With HSE06 hybrid DFT, we obtain for S on C's site next to interstitial O in 4H-SiC in P63mc (4H polytype, charge +1, spin 1/2, on the quasi-cubic site of C, about C1 symmetry, nucleus: Si with 1 O at 1.78 Å and 4 C at 1.90 to 1.95 Å, 1.9 Å from the atom with the most spin) (remark: this charge is never the stable one; the isotropic part lacks core polarization) a ²⁹Si isotropic hf coupling (A$_{xx}$ + A$_{yy}$ + A$_{zz}$)/3 of 18.7 MHz and an anisotropic ²⁹Si hyperfine constant b (A∥ = a + 2b) of -0.56 MHz.
Calculations on an unsupported (001) nanosheet comprising 6 cationic layers of m-Hf$_{0.5}$Zr$_{0.5}$O$_2$ (P21/c) (Hf and Zr in alternate planes, 2×1 cell, bare, doped with 1 Sr for Hf and 1 O vacancy per 53 Å² cell, dopants in the middle layers) with r2SCAN+rVV10 (remark: not checked against measurements) yield an average effective coordination number of Sr of 6.5, an average bond length d$_{avg}$ at the Sr site of 2.456 Å, an average atoms-in-molecules (AIM) charge on strontium of 1.60 e, a shortest Sr–vacancy distance d(Sr–V_O) of 2.48 Å and a bond-vector change averaged over bonds far from the dopants of 0.14 Å.
Calculations on a Zn atom (bonded to 4 O at 1.87 to 2.04 Å) (the higher in coupling of 2 such) in amorphous 2:1:3 indium-gallium-zinc oxide (defect-free, quenched sample 7) with r2SCAN with semicore states (remark: such values missed their lab check; a learned potential made the glass) yield a nuclear quadrupole coupling constant C_Q of ⁶⁷Zn of 20.9 MHz.
Calculations on an ordered monolayer of the amine C12H27N (R-NH2 → RNH2*, R = dodecyl) on bare WC(0001), ending in W (5.47 molecules per nm², 2 per cell) with BEEF-vdW on rev-vdW-DF2 geometries (remark: this kind of calculation missed its lab check; such changes were mostly too negative) yield a change in work function after coating (Δφ) of -3.01 eV.
With one-shot HSE06 on r2SCAN+rVV10 orbitals and geometries, we obtain for an unsupported (100) nanosheet comprising 8 cationic layers of t-Hf$_{0.5}$Zr$_{0.5}$O$_2$ (P42/nmc) (indexed on a 3.6 × 3.6 × 5.2 Å cell, Hf and Zr in alternate planes, with 3 NH3 taken up on each face per 37 Å² cell) (remark: not checked against measurements; the bare film is only metastable; some molecules are loosely bound and turn easily; sensitive to the arrangement of H) a ΔIP vs. bare film (bulk VBM reference, mean of both surfaces) of -1.72 eV.
Calculations on a single Pt adatom on bare C54-TiSi2(001) (including any reaction with the surface) with GGA-PBEsol (remark: the same calculation in r2SCAN+rVV10 missed its lab check; it reacts with the surface, and a lower structure may well be missing; the program warned about an electronic state; the thin slab distorts; the surface is metastable, as it has a lower form) yield an energy released on adsorbing a free atom from vacuum (positive if exothermic) of 7.06 eV.
With rev-vdW-DF2, we obtain for atomic Al adsorbed on Al/Co-terminated CoAl(110) precovered with 6.6 O per nm² (0.91 nm² cell) a q$_{Bader}$(ads) of 1.33 e, a ΔWF on adsorption of -0.61 eV and a highest harmonic wavenumber of the adsorbate of 338 cm^-1.
With r2SCAN+rVV10, we obtain for the reaction AlHMe2 → AlMe2* + H* (dissociative adsorption) on Co(0001) surface, no adsorbates or surface termination groups (0.84 nm² cell) (remark: this method missed its lab check on barriers; no saddle was found) a forward barrier from the beginning of the reaction path of 0.00 eV.